the dissociation of adsorbed SiO into adsorbed O and Si on Mo(110) was studied in harmonic transition-state theory on r²SCAN+rVV10//rev-vdW-DF2 (remark: the same calculation in rev-vdW-DF2 missed its lab check on barriers), where its log10 of the forward rate constant in s⁻¹ (200 °C) equals 11.8, its log10 of the forward rate constant in s⁻¹ (300 °C) equals 12.0, its log10 of the forward rate constant in s⁻¹ (400 °C) equals 12.1, its log10 of the backward rate constant in s⁻¹ (300 °C, per site at unit coverages) equals 2.8 and its log10 of the reaction probability per collision from the gas (300 °C) equals 0.0.
Within harmonic transition-state theory on r²SCAN+rVV10//rev-vdW-DF2, the reaction CH3NC(CH3)NCH2* + O* → CH3NC(CH3)NCH* + OH* on Ru(0001) (remark: the same calculation in rev-vdW-DF2 missed its lab check on barriers) is found to have a log10 of the forward rate constant in s⁻¹ (200 °C, per site at unit coverages) of -2.1, a log10 of the forward rate constant in s⁻¹ (300 °C, per site at unit coverages) of 0.6, a log10 of the forward rate constant in s⁻¹ (400 °C, per site at unit coverages) of 2.6 and a log10 of the backward rate constant in s⁻¹ (300 °C, per site at unit coverages) of 4.7.